formula	case	method	remark	result
W–O bond cleavage in WO2(OH)-OWO2OH (a cluster model of WO3) by NH3 in aqueous solution	3 added explicit waters, c(etchant) = 1 mol/L, via initial addition of the new group to the metal	ωB97M-V/C-PCM//B3LYP-D4	this method missed its lab check; the change with temperature is unreliable; the metal has fewer neighbors than in many solids, so may react far more easily than its film; the metal may hold too few waters; ωB97M-V's barriers on metals are below measured ones; forms with a further bridge, which can be much lower, were left out	log10 k (Eyring, per bond, k in s⁻¹, 80 °C, 1 M etchant) 5.1
the aqueous cleavage of the Si-O bond of Si(OH)2F-OH by F⁻ with NH4⁺	3 further explicit waters, etchant at 1 mol/L, its parts already together, associative path	LC-ωPBE-D3(BJ)/SMD//B3LYP-D4	this method missed its lab check; the change with temperature is unreliable	decadic logarithm of the Eyring–Polanyi rate per bond in s⁻¹ at 80 °C with the pre-formed etchant complex at 1 mol dm⁻³ 3.0
the aqueous cleavage of the Si-C bond of Si(OH)2F-CH3 (a cluster model of a low-k organosilicate) by F⁻ with NH4⁺	3 further explicit waters, etchant at 1 mol/L, its parts already together, associative path	LC-ωPBE-D3(BJ)/SMD//B3LYP-D4	this method missed its lab check; the change with temperature is unreliable	decadic logarithm of the Eyring–Polanyi rate per bond in s⁻¹ at 80 °C with the pre-formed etchant complex at 1 mol dm⁻³ -15.5
wet-etch cleavage of the Ge–O bond of Ge(GeH3)(OH)2–OGeH3 (Ge native-oxide cluster model) by HF(aq)	extra explicit waters: 3, etchant: 1 M, mechanism: associative	ωB97M-V/C-PCM//B3LYP-D4	this method missed its lab check; the change with temperature is unreliable	log10 k (Eyring, per bond, k in s⁻¹, 80 °C, 1 M etchant) 2.6